First-principles data

According to RPBE//r2SCAN+rVV10, the reaction Bi (adatom) + As (top layer) → Bi (top layer) + As (adatom) (an adatom's exchange into the top layer) on unpassivated clean InAs(110) surface (1.57 nm² surface cell) (remark: not checked against measurements; a lower path may exist) has an activation barrier of 1.02 eV and a reverse barrier of 0.46 eV.

At the RPBE on r2SCAN geometries level, interstitial Ru diffusion in hexagonal ZrB₂ (space group #191) (remark: not checked against measurements) shows a migration barrier (within the (001) plane) of 2.41 eV, a migration barrier (in all three dimensions) of 2.84 eV, an energy of the true interstitial above the lowest form, where it takes a host atom's site of 1.79 eV and a migration barrier as a true interstitial, never resting on a host atom's site of 0.62 eV.

According to transition-state theory on r2SCAN+rVV10, one CH4 molecule in H-free a-SiO_xC_y with 9 at.% C (cell composition Si₄₂C₁₀O₆₄) (at the bottleneck of one simulation cell, within a ring of 12 Si, 1 C and 11 O, centered 2.7 Å from the nearest atom of the unperturbed glass, shortest contact H···O 2.16 Å) (remark: not checked against measurements; the glass is a bond-switching model; may hold only below about 10^5 Pa; uncertain by an order of magnitude or more; a real film may be far more permeable) has a log10 of the permeability in mol/(m s Pa) (that cell's, dilute gas, 25 °C) of -15.6.

According to scalar-relativistic PBE0, the calcium–mercury neutral-atom pair in isolation (lowest state found, E(AB) − E(A) − E(B)) (remark: not checked against measurements) has an interaction energy (1.3 Å apart) of 51.51 eV, an interaction energy (1.4 Å apart) of 35.71 eV, an interaction energy (1.5 Å apart) of 25.19 eV, an interaction energy (1.6 Å apart) of 18.10 eV, an interaction energy (1.8 Å apart) of 9.527 eV and an interaction energy (2 Å apart) of 5.175 eV.

According to HSE06-D3(BJ)//r2SCAN+rVV10, the ligand transfer F* + SiCl2(CH3)2 → Cl* + SiFCl(CH3)2, which hands Cl to a top Si atom (originally bonded to 3 O and 1 F) on F-covered amorphous SiO₂ (4.1 F atoms/nm²) (1.45 nm² surface cell) (remark: not checked against measurements; one patch of a glass that a learned potential made) has an adsorption energy before reaction (negative if bound) of -0.65 eV, a reaction energy (from the separated reactants to the separated products) of 0.10 eV, a reaction energy (from the separated reactants to the adsorbed products, before desorption) of -0.19 eV and a desorption energy of the gaseous product of 0.29 eV.

According to r2SCAN+rVV10, the band of the O-H stretch of hydrogen-bonded OH bonded to two Al (the highest in wavenumber of 3 such; one mode per cell) at the reacting site after the step O-H* + MoF6 → O-MoF5* + HF on hydroxylated α-Al2O3(0001), with 15.3 bridging OH per nm² (1.4 nm² cell) (remark: such values missed their lab check in r2SCAN+rVV10; the product may have lower forms) has a harmonic wavenumber of 3831 cm-1 and a harmonic wavenumber with D in place of H of 2791 cm-1.

At the scalar-relativistic r2SCAN level, the carbon–scandium neutral-atom pair in isolation (lowest state found, E(AB) − E(A) − E(B)) (remark: not checked against measurements) shows an interaction energy (0.1 Å apart) of 9321.8 eV, an interaction energy (0.125 Å apart) of 6551.4 eV, an interaction energy (0.15 Å apart) of 4840.3 eV, an interaction energy (0.2 Å apart) of 2870.6 eV, an interaction energy (0.25 Å apart) of 1810.1 eV and an interaction energy (0.3 Å apart) of 1197.0 eV.

At the PBE0-D3(BJ)//ωB97X-D3(BJ) level, the gas-phase silylation TiCpCl3 + Si2H6 → Ti(SiH3)CpCl2 + SiH3Cl (remark: not checked against measurements) shows a reaction enthalpy at 298 K of 51.0 kJ/mol.

At the B3LYP-D4/C-PCM level, the second intermediate in the aqueous cleavage of the Si-N bond of Si(NH2)2(OH)-NHSiH3 (a cluster model of silicon nitride) by HF with H3PO4 (3 further explicit waters, etchant at 1 mol/L, its parts already together, associative path; at this point: adduct) shows a Si-N distance (bond to the leaving group) of 1.765 Å, a Si-F distance (new bond) of 1.697 Å and an angle between the new bond and the bond to the leaving group of 95 degrees.

According to r2SCAN molecular dynamics, the recoil ejection of SiF from the surface of Si(100)-(2×1), with one H on each dimer atom, then modified (H replaced by F: 1.7 per nm²) (kick along the outward normal to the group SiF as a whole, which has 3 Si-Si bonds to the surface and whose Si lies 1.51 Å below the highest atom, 1.18 nm² cell at 0 K, one trajectory after a recoil of 8.683 eV) has a force pulling the SiF back (at 101.8 fs) of 0.90 eV/Å and a force pulling the SiF back (at 128.8 fs) of 0.47 eV/Å.

At the ωB97X-D3(BJ) level, the transition state of the gas-phase ligand exchange Ir(EtCp)(chd) + Al(CH3)3 → Ir(CH3)(chd) + Al(EtCp)(CH3)2 (singlet path, step 1 of 2; chd: 1,3-cyclohexadiene) shows a Al-C distance (bond that the reaction forms) of 2.40 Å and a Al-C Mayer bond order (bond that the reaction forms) of 0.35.

According to RPBE//rev-vdW-DF2, the bond scission of adsorbed CH₃CHCHC that gives CH₂CHCHC* and H* on iridium (111) has an activation barrier from the adsorbed reactant of 0.84 eV.

At the PBEsol + Boltzmann transport with a constant mean free path level, orthorhombic Ba₂Bi₃ (space group #71) (relaxed using the r2SCAN functional, a the shortest axis and c the longest) (remark: the same calculation in r2SCAN missed its lab check; without dispersion, so weakly bound layers or chains may lie too far apart; a component's sign depends on the scattering that is assumed; so anisotropic that a polycrystal's value can lie far from the mean) shows an ordinary weak-field Hall coefficient at 295 K (negative if electron-like) (field along a) of 3.66 ×10⁻¹⁰ m³/C, an ordinary weak-field Hall coefficient at 295 K (negative if electron-like) (field along b) of 25.5 ×10⁻¹⁰ m³/C, an ordinary weak-field Hall coefficient at 295 K (negative if electron-like) (field along c) of 7.12 ×10⁻¹⁰ m³/C and an ordinary weak-field Hall coefficient at 295 K (negative if electron-like) (averaged over directions) of 12.1 ×10⁻¹⁰ m³/C.

According to ωB97M-V//ωB97X-D3(BJ), gaseous InCl2(NEtMe) (name: dichloro(ethylmethylamido)indium) (remark: not checked against measurements) has a vertical ionization energy of 8.46 eV, a vertical electron affinity of 0.28 eV, an adiabatic electron affinity of 1.79 eV and an anion vertical detachment energy of 2.71 eV.

According to ωB97M(2)//PBE0-D3(BJ), the gas-phase reaction Li(NH2) → Li + NH2 (remark: not checked against measurements) has a bond dissociation enthalpy at 298 K of 301.6 kJ/mol.

At the r²SCAN level, Ta solute at the Σ17 (530)[001] symmetrical tilt GB in bcc Mo (on a Mo site at a distance of 3.0 Å from the grain boundary plane, 1 solute atom per 0.87 nm² of boundary) (remark: this method missed its lab check) shows a segregation energy from a substitutional site in bulk Mo (negative if bound) of 0.01 eV.